* MnHgRb2Br6 (space group C2/m): HSE06 hybrid DFT calculated bandgap 1.59 eV
* SnK4Br6 (space group R-3c): HSE06 hybrid DFT calculated bandgap 4.07 eV
* TlAs3O8 (space group P-3): HSE06 hybrid DFT calculated bandgap 3.56 eV
* TiCoCa2O6 (space group P2_1/c): HSE06 hybrid DFT calculated bandgap 2.44 eV
* CrAs3 (space group Im-3): HSE06 hybrid DFT calculated bandgap 0.00 eV
* As2Te2Se (space group R-3m): HSE06 hybrid DFT calculated bandgap 0.82 eV; vs experimental value: As2Te2Se (amorphous): optical gap = 1.2 eV (absorption gap extrapolated to 0 K)
* AlWHf2 (space group P4/mmm): r2SCAN meta-GGA calculated bandgap 0.00 eV
* Ca4AsI5 (space group C2/m): HSE06 hybrid DFT calculated bandgap 2.72 eV
* AgNiMg4La2 (space group Amm2): r2SCAN meta-GGA calculated bandgap 0.00 eV
* TaSr3NaO6 (space group R-3c): GW (G0W0 from r2SCAN) calculated bandgap 6.19 eV
* Sr3As4S9 (space group Pna2_1): HSE06 hybrid DFT calculated bandgap 2.12 eV
* TbP (space group Fm-3m): HSE06 hybrid DFT (remark: 4f levels left out) calculated bandgap 0.00 eV
* Np2BrCl5 (space group Pm): HSE06 hybrid DFT calculated bandgap 3.73 eV
* Ni3Zn2O8 (space group C2/m): HSE06 hybrid DFT calculated bandgap 2.32 eV
* CuAg2RbSe2 (space group Pnnm): HSE06 hybrid DFT calculated bandgap 1.38 eV
* BiGdO2S (space group P3m1): r2SCAN meta-GGA calculated bandgap 2.77 eV